DFT results

According to r2SCAN, cobalt(II) iodate (Co(IO₃)₂) [No. 4] has a mean local plus induced spin moment per Co atom of 3 μ_B.